r2SCAN+rVV10 gives AgCuIn2Te2Se2 in C2 an atomic volume of 29 Å^3/atom.

perturbation theory (r2SCAN) gives CdI2-type GeI2 an ion-clamped dielectric constant passed to AMSET of 7.4.